Computed values

formula & method & minimum bond length from adsorbed-species nitrogen to surface iridium [angstrom] & r(N–H) within the adsorbate [angstrom] & r(N–N) within the adsorbate [angstrom] \\
\hline
NH2NH adsorbed on Ir(111) & rev-vdW-DF2 & 2.10 & 1.03 & 1.45 \\